Task: estimate the PBEsol result for MgIn2As2 in P6_3/mmc.
Answer: mean density of states in a window of roughly ±0.2 eV centred on E_F 0.088 states/eV per atom, modulus of rigidity (Hill average) 26.34 GPa, VRH-averaged elastic modulus E 67.83 GPa, elastic stiffness constant C11 92.12 GPa, elastic stiffness constant C12 31.45 GPa and elastic stiffness constant C13 31.66 GPa

Task: estimate the r²SCAN+rVV10 result for La_{Ca} (4-fold site) in CaHfO3 (calcium hafnium oxide) in Cmcm (1 out of 8).
Answer: energy of substitution 1.06 eV

Task: estimate the r2SCAN result for a substitutional vanadium impurity at the Ta site (next to 12 Mn, 3 Ta and 1 Ti) in TiTa3Mn8 in P3m1 (1 out of 9) (remark: doubtful).
Answer: mean density of states in a window of roughly ±0.4 eV centred on E_F 0.870 states/eV per atom, spin polarisation near the Fermi level 26.50 %, total magnetization of the cell 26.82 μB and maximum local spin moment 1.576 μB

Q: What does HISS give for Zr_{Sn} in yuanjiangite (AuSn) (1 out of 16)?
A: The mean density of states in a window of roughly ±0.4 eV centred on E_F is 0.324 states/eV per atom.

Task: estimate the optB88-vdW result for FePt2Ni2(11-20) surface in R3m (slab thickness = 9.3 Å).
Answer: mean density of states in a window of roughly ±0.2 eV centred on E_F 1.333 states/eV per atom, spin polarisation near the Fermi level -64.28 % and maximum local spin moment 3.117 μB

Task: estimate the PET-OMat-S (machine-learned potential) result for the (10-10) surface of ZrAuIn in P-62m (6.2 Å film).
Answer: surface energy 1.31 J m-2

Q: What does PBEsol give for Hf2SiGeO8 in I-4m2?
A: The elastic stiffness constant C33 is 474.7 GPa, the elastic stiffness constant C44 is 98.27 GPa, the Poisson's ratio from the Hill-averaged bulk and shear moduli is 0.306, the longitudinal wave velocity of the polycrystalline aggregate is 7.013 km/s, the transverse acoustic velocity v_T in polycrystalline form is 3.706 km/s and the Debye temperature Θ_D from the average sound velocity is 552.9 K.

Q: What does HSE06 give for Ag_{Pt} in YPt2Cu in P4/mmm (1 out of 16) (remark: doubtful)?
A: The energy of substitution is 2.04 eV.

Q: What does HSE12s give for Hf4CN3(110) surface in P4/mmm (slab thickness = 4.5 Å)?
A: The calculated band gap is 0.00 eV.

Q: What does PBEsol+DMFT give for MnV2S6 in C2/m?
A: The maximum PM-phase persistent d-shell moment is 1.582 μB, the max. d-shell μ_inst is 2.343 μB and the ratio of the quasiparticle effective mass to the band mass is 2.127.

Q: What does LDA give for the (010) surface of Tl2PdHgCl6 in C2/m (10.2 Å film)?
A: The electron affinity (EA) is 5.00 eV.

Task: estimate the r2SCAN result for neutral In_{Ga} in In2GaAlSb4 in P-4m2 (32-atom simulation cell).
Answer: calculated maximum bandgap in the neighbourhood of the Fermi energy 0.507 eV and calculated ε(lowest unoccupied) − ε(highest occupied) 0.507 eV